trigonal CoPdAu₂In (#156) was studied in PET-OMat-S (machine-learned potential) (remark: not the ground state), where its energy of formation equals 0.02 eV/atom.

Within mBEEF, Fe2CoNi5 (P2/m) (remark: doubtful: it includes the strain energy of another functional's geometry) is found to have an energy of formation of -0.12 eV/atom.

Within DFT-PBEsol, Rb2NaIrCl6 (I4/m) is found to have an energy of formation of -1.42 eV/atom.

Within DFT-r2SCAN, cubic Ba₂HgIn (#225) is found to have an energy of formation of -0.56 eV/atom.

Within DFT (LDA), tetragonal Cu₂ZnPbSe₄ (#121) (remark: doubtful: it includes the strain energy of another functional's geometry) is found to have an energy of formation of -0.28 eV/atom.

cubic Rb₂CdZnF₆ (#225) was studied in DFT-PBEsol, where its energy of formation equals -2.50 eV/atom.

Within r2SCAN+D3(BJ), orthorhombic CaHOF (#31) is found to have an energy of formation of -2.87 eV/atom.

tetragonal GaAl₄N₂Sb₃ (#119) was studied in r2SCAN+SOC, where its energy of formation equals -0.23 eV/atom.

Within optB88-vdW, orthorhombic Ti₂CuAl₅ (#65) is found to have an energy of formation of -0.43 eV/atom.

As measured, Rb3AsO4 (phase not stated) has a formation enthalpy of -1669 kJ/mol, or -2.1623 eV/atom (single crystal, 298.15 K). Within SevenNet-0 (machine-learned potential), hexagonal rubidium arsenate (Rb₃AsO₄) (#173) is found to have an energy of formation of -1.67 eV/atom.

trigonal In₃AsSb₂ (#156) was studied in DFT (LDA), where its energy of formation equals -0.12 eV/atom.

Within DFT (LDA), K4Na2AsSb (P-6m2) is found to have an energy of formation of -0.45 eV/atom.

orthorhombic ZrTiIr (#74) was studied in DFT (LDA) (remark: doubtful: it includes the strain energy of another functional's geometry), where its energy of formation equals -0.75 eV/atom.

SnTiO3 (P21/m) was studied in r2SCAN+rVV10 (remark: doubtful: it includes the strain energy of another functional's geometry), where its energy of formation equals -2.55 eV/atom.

Within DFT-PBEsol, orthorhombic NbMoB₂ (#26) is found to have an energy of formation of -0.70 eV/atom.

CsRbCa2Bi2 (P4mm) was studied in MACE-MPA-0 (machine-learned potential), where its energy of formation equals -0.71 eV/atom.

Within DFT-PBEsol, orthorhombic Ba₂CdO₃ (#71) is found to have an energy of formation of -2.01 eV/atom.

Within DFT (LDA), Ti6Zn2C (P4/mmm) (remark: doubtful: it includes the strain energy of another functional's geometry) is found to have an energy of formation of -0.35 eV/atom.

tetragonal Ti₂VBi (#123) was studied in DFT (LDA), where its energy of formation equals -0.10 eV/atom.

ScPd5Al4 (P4/mmm) was studied in DFT-r2SCAN, where its energy of formation equals -0.91 eV/atom.

rhombohedral Ti₃C₂ (#167) was studied in r2SCAN+SOC, where its energy of formation equals -0.82 eV/atom.

Within DFT-HSE06, monoclinic Ca₄MgZnO₆ (#12) is found to have an energy of formation of -2.64 eV/atom.

Zr4InAl (P-6m2) was studied in TM, where its energy of formation equals -0.35 eV/atom.

Within PET-MAD-S 1.6 (machine-learned potential), rhombohedral NaIrSe₂ (#160) is found to have an energy of formation of -0.69 eV/atom.